Calculated properties

the P-substituted Si dangling bond with N_2O back-bonds near the Si2N2O/Si(001) interface (3.4 Å into the a-Si2N2O from interface 2) was studied in HSE06 (remark: one site in one model; this method missed its lab check), where its P-31 Fermi contact hyperfine constant A_iso of the most spin-polarized atom, charge state +1 equals 2333.6 MHz.
Vacancy-assisted Sc migration in tantalum(III) nitride (TaN) (P-62m) (on the Ta sublattice, in a pair with one Ta vacancy) was studied in optB86b-vdW on r2SCAN geometries (remark: not checked against measurements; may not be converged with the cell's size), where its solute–vacancy binding enthalpy at 0 K (positive when the pair is bound) equals -0.34 eV.